DFT results

Crystal; Symmetry; Theory; Shear modulus μ [GPa]; Young's modulus of elasticity [GPa]; Poisson ratio; Crystallographic density Dx [g cm⁻³]; Incompressibility K [GPa]; A^U
B4 Fe5 Zr2; Fmmm, orthorhombic; r²SCAN; 84.6; 221; 0.30; 6.92; 183; 1.8
P1 Sr1 V1; P4/nmm, tetragonal; r2SCAN+rVV10; 22.7; 57.2; 0.26; 3.95; 38.4; 2.1
As3 Ga1 Hf2; P-4m2, tetragonal; r²SCAN; 66.4; 168; 0.27; 9.74; 119; 0.79
Sr3In2O5F2; I4/mmm; r²SCAN; 35.5; 96.3; 0.35; 5.47; 110; 0.63